First-principles data

Mg1 O2 Zn1 (space group Pmc2₁), Cr incorporated on the Zn sublattice, ordered alloy
functional: r²SCAN with HSE06 band edges
remark: an unsure finite-size correction; such peaks were too low in GaN; this method missed its lab check on levels
Eem (radiative h⁺ capture, initial charge +1): 0.76 eV